Calculations on the zirconium-magnesium pair (Zr$_{\mathrm{Al}}$–Mg$_{\mathrm{Al}}$) in alpha-Al$_2$O$_3$ (R-3c) (q = 0) with r2SCAN yield an average Bader charge of 2 O atoms 1.4 Å from the defect center of -1.53 e, a Bader charge of one O atom 2.3 Å from the defect center of -1.66 e, a Bader charge of one O atom 2.4 Å from the defect center of -1.59 e, a Bader charge of one O atom 2.5 Å from the defect center of -1.65 e, a Bader charge of one O atom 2.7 Å from the defect center of -1.55 e and a Bader charge of one Al atom 2.7 Å from the defect center of 2.51 e.
Calculations on a surface O atom (bonded to H, and to C of the adsorbate; accepting an H bond from O, donating an H bond to O; 1.4 Å above the adsorbate-free surface's top heavy atom) beside reacted butanal (turned into C4H9O2 (with OH from the slab, on Ti)) on OH-terminated anatase TiO$_2$(001) (4.7 terminal OH nm⁻²) (adsorbed at an areal density of 0.78/nm²) with PBEsol ΔSCF on r2SCAN+rVV10 geometries (remark: the real surface's full reconstruction is left out; other products may be lower) yield an O 1s BE (vs. E$_{vac}$ of the adsorbate-free surface, one-point calibration to experiment) of 538.39 eV and an O 1s relative binding energy (substrate line set to zero) of 2.70 eV.
Calculations on one NO molecule in a-SiO$_2$ with OH:Si = 1:6 (Si$_{36}$O$_{75}$H$_6$ cell) (most stable location in one simulation box, center-to-nearest-atom distance in undisturbed glass: 3 Å, shortest contact: N···O 3.00 Å) with r2SCAN+rVV10 (remark: not checked against measurements; the glass is a bond-switching model; the search can miss sites where the gas takes an electron or reacts) yield an E$_{sol}$ (vs. free gas, < 0 if bound) of -0.36 eV and a ZPE correction to the solution energy of 0.03 eV.
With B3LYP-D4/C-PCM, we obtain for the intermediate in the aqueous cleavage of the Si-C bond of SiF3-CH2CH2SiH3 (a cluster model of SiC or SiCO) by HF (3 further explicit waters, etchant at 1 mol/L, associative path; at this point: adduct) a silicon–carbon separation along the bond to the leaving group of 1.868 Å.
Calculations on a manganese atom occupying a silicon lattice site (Mn$_{\mathrm{Si}}$) in orthorhombic Si$_2$N$_2$O (Cmc2$_1$) (charge -1, spin 2, about C1 symmetry, nucleus: Mn with 1 O at 1.81 Å and 3 N at 1.87 to 1.96 Å, part of the defect and with the most spin) with PBEsol on HSE06 geometries yield a net unpaired spin inside the atomic Voronoi polyhedron of 3.479 electrons.
Calculations on a chromium atom occupying an aluminum lattice site (Cr$_{\mathrm{Al}}$) in AlN (overall spin moment 2 μB when the defect charge is +1, 3 μB when it is 0) with r2SCAN (remark: this method missed its lab check) yield a trap level E$_t$ − E$_v$ (+1/0) of 2.24 eV and a trap depth E$_c$ − E$_t$ (+1/0) of 2.67 eV.
Calculations on rocksalt Al$_{0.75}$Sc$_{0.25}$N co-doped with 4.17% Hf on the cation sublattice and 4.17% C on the anion sublattice (no applied stress, one SQS realization with cell contents Al$_{34}$Sc$_{12}$Hf$_2$C$_2$N$_{46}$) with PBEsol (remark: not checked against measurements) yield an a-axis length of 4.207 Å.
With rev-vdW-DF2, we obtain for CH-covered Al-terminated Ni$_2$Al$_3$(10-11) (supercell area of 1.21 nm²) a work function at a coverage of 5.8 per nm² of 3.58 eV, a mean Bader partial charge summed over each adsorbate, at 5.8 adsorbates per square nanometer of -2.17 e, a work function at a coverage of 8.3 per nm² of 3.83 eV and a mean Bader partial charge summed over each adsorbate, at 8.3 adsorbates per square nanometer of -2.12 e.
Calculations on the B knock-on in BN (h-BN structure, bonded to 3 N, 192-atom cell, 0 K, r2SCAN+rVV10 lattice parameters, PKA direction [1 -0.49 -0.51 -0.02] in four-index notation, 31° off-bond, 0.1 Å impact parameter on the B atom 2.5 Å ahead, individual trajectory, recoil energy 67.5 eV) with HSE06 on r2SCAN geometries (remark: not checked against measurements) yield a max. PE over trajectory frames (perfect lattice taken as zero) of 50.28 eV.
With DD-PBE0 on HSE06 geometries, we obtain for a substitutional technetium dopant (Tc$_{\mathrm{C}}$) in cubic diamond (C) (charge +1, spin 1, about Td symmetry, nucleus: C with 3 C at 1.51 Å and 1 Tc at 1.84 Å, 1.84 Å from the atom with the most spin, mean of 4 alike) a ¹³C Fermi contact term a of -13.3 MHz, a ¹³C anisotropic hyperfine parameter b (A∥ = a + 2b) of -0.09 MHz and a net unpaired spin inside the atomic Voronoi polyhedron of 0.019 electrons.
With HSE06 on r2SCAN geometries, we obtain for a Ga atom (bonded to 4 O; 3.66 Å from the defect) at an O vacancy holding one H (charge +1; as H on metal; the missing O was bonded to 2 Ga and 1 Zn; nearest metals Ga at 1.6 Å, Zn at 2.6 Å, Ga at 2.7 Å, Ga at 2.9 Å and Ga at 3.1 Å) in amorphous indium gallium zinc oxide with an atomic ratio of In:Ga:Zn = 1:2:1 (remark: such values missed their lab check; a learned potential made the glass) a C_Q (e²qQ/h) of ⁷¹Ga of -22.0 MHz.
Calculations on the elementary step CH$_3$OH* ⟶ CH$_2$OH* + H* on an Ir(111) surface precovered with hexafluoroacetylacetonate at 1.9 nm⁻² (1.61 nm² cell, hfac: hexafluoroacetylacetonate) with RPBE//rev-vdW-DF2 (remark: not checked against measurements) yield a ΔE of reaction with adsorbates at infinite separation of 0.13 eV.
Calculations on the nitrogen-barium pair (N$_{\mathrm{O}}$–Ba$_{\mathrm{Hf}}$) in monoclinic HfO$_2$ (charge +2, spin 1/2, on the O site with 3 Hf at a mean 2.08 Å, about C1 symmetry, nucleus: O with 1 N at 1.34 Å, 2 Hf at 2.11 to 2.53 Å and 1 Ba at 2.46 Å, 1.34 Å from the atom with the most spin) with DD-PBE0 on HSE06 geometries yield an isotropic ¹⁷O hyperfine constant A$_{iso}$ of -12.6 MHz, a ¹⁷O dipolar hyperfine coupling T (A∥ = a$_{iso}$ + 2T) of -26.4 MHz, a ¹⁷O C$_Q$ of -12.6 MHz and a net unpaired spin inside the atomic Voronoi polyhedron of 0.140 electrons.
With HSE06 on r2SCAN geometries, we obtain for a Ga atom (bonded to 4 O at 1.82 to 1.88 Å) in amorphous gallium zinc oxide with an atomic Ga:Zn ratio of 2:1 (melt-quench model no. 4, without defects) (remark: such values missed their lab check; a learned potential made the glass; the sign means little, as η is near 1) a C_Q (e²qQ/h) of ⁷¹Ga of 14.1 MHz.
Calculations on a silver adatom on zirconium (0001) with PBEsol yield a shortest distance to an Zr atom at the transition state of the lowest-barrier hop of 2.78 Å, a height above the topmost atom of the clean surface at the saddle point of the lowest-barrier hop of 2.09 Å and an absolute Hirshfeld spin moment of the adatom at the saddle point of the easiest hop of 0.00 μ_B.
Calculations on charge-compensated In-doped tetragonal HfO$_2$ (P42/nmc) with In on 6.25% of cation sites and vacancies on 1.56% of O sites (in-plane lattice fixed to the polar phase's (001) plane at 0% biaxial strain, most stable orientation of this phase, one Hf$_{30}$In$_2$O$_{63}$ special quasirandom structure) with HSE06 on r2SCAN+rVV10 geometries (remark: the same calculation in r2SCAN+rVV10 missed its lab check; the tetragonal cell is distorted, and is tetragonal only on average) yield an energy relative to the polar orthorhombic Pca2_1 film of 47.6 meV per formula unit.
Calculations on the tellurium-germanium pair (Te$_{\mathrm{Si}}$–Ge$_{\mathrm{Si}}$) in Si (spin-1/2 defect with charge +1 in a roughly C_3v configuration) with r2SCAN on HSE06 geometries (remark: probably depends on the cell's size; sensitive to the k-mesh) yield a sum of Ge atomic spin populations of 0.09 electrons, a sum of Si atomic spin populations of 0.90 electrons and a sum of Te atomic spin populations of 0.01 electrons.
With RPBE//rev-vdW-DF2, we obtain for the splitting of surface-bound HI into hydrogen and iodine adatoms on the (110) face of molybdenum already carrying 3.6 PF$_3$ per square nanometer (supercell area of 1.12 nm²) (remark: not checked against measurements) a ΔE of reaction with adsorbates at infinite separation of -2.42 eV.
With harmonic transition-state theory on optB88-vdW//rev-vdW-DF2, we obtain for the reaction N2H4* → 2 NH2* on Ru(0001) precovered with 1.3 hfac per nm² (1.59 nm² cell, hfac: hexafluoroacetylacetonate) (remark: the same calculation in rev-vdW-DF2 missed its lab check on clean surfaces' barriers) a decadic logarithm of the forward rate coefficient in s⁻¹ at 200 °C of 8.7, a decadic logarithm of the forward rate coefficient in s⁻¹ at 300 °C of 9.6, a decadic logarithm of the forward rate coefficient in s⁻¹ at 400 °C of 10.2 and a log10 of the reverse rate coefficient in s⁻¹ per surface site at 300 °C, for unit coverages of the reacting species of -0.7.
With PBE0-D3(BJ) on r2SCAN+rVV10 geometries, we obtain for the reaction Si-C + H2S → Si-SH + H-C of one molecule with one Si-C bond in amorphous SiOCN with 11% H (modelled as Si40O40N18C10H14) (at one 1.98 Å bond picked for a low transition state and for a low product, with the attacked Si bonded to 2 O, 1 N and 1 C, and the leaving C to 2 H and 2 Si at angles of 97°, 109° and 140° to the bond) (remark: not checked against measurements; the glass is a bond-switching model; includes a lasting rearrangement of the glass) an initial-state energy (molecule next to the bond) referenced to the free gas and the bare glass of 0.06 eV.
Calculations on CH$_3$CH(CH$_3$)CH$_3$ adsorbed on the ZrAl$_3$(110) surface, D0₂₃ structure, Al-terminated with detailed balance with unit sticking on optB88-vdW//rev-vdW-DF2 (remark: the same calculation in rev-vdW-DF2 missed its lab check on binding energies) yield a log10 of the rate constant for desorption in s⁻¹ at 200 °C of 10.9, a log10 of the rate constant for desorption in s⁻¹ at 300 °C of 11.5 and a log10 of the rate constant for desorption in s⁻¹ at 400 °C of 11.9.
Calculations on a surface Zn atom (bonded to 4 O; 1.3 Å below the adsorbate-free surface's top heavy atom) beside intact adsorbed HCOOH on hydroxylated wz-ZnO(0001) (5.6 μ-OH nm⁻²) (adsorbed at an areal density of 0.92/nm²) with HSE06 ΔSCF on r2SCAN+rVV10 geometries (remark: the slab has an unscreened polarization field; the slab's own field lowers the top's lines by roughly 0.2 eV against the substrate's; at best metastable, as a reacted form is lower; a bond of the surface opens) yield a Zn 2p3/2 relative binding energy (substrate line set to zero) of 0.79 eV.
With transition-state theory on r2SCAN+rVV10, we obtain for a single W adatom on Cu(100) with a quarter monolayer of N (remark: not checked against measurements; the adatom is metastable, as it's lower once it enters or rearranges the surface; the added element's arrangement is assumed; the prefactor is assumed, and may be tenfold off) a rate constant k$_{hop}$(25 °C) per path, easiest direction of 1.2e-15 s⁻¹, a rate constant k$_{hop}$(100 °C) per path, easiest direction of 5.5e-10 s⁻¹, a rate constant k$_{hop}$(250 °C) per path, easiest direction of 0.0017 s⁻¹ and a rate constant k$_{hop}$(400 °C) per path, easiest direction of 7.4 s⁻¹.
Calculations on HfO$_2$ in the centrosymmetric orthorhombic Pbcn structure with aluminum and yttrium substituting for 3.12% and 3.12% of the cations, respectively, and charge-balancing vacancies at 1.56% of the oxygen positions (no applied stress, one SQS realization with cell contents Hf$_{30}$AlYO$_{63}$) with r2SCAN (remark: not checked against measurements) yield an energy relative to the polar o-phase (Pca2_1) of 24.1 meV per formula unit.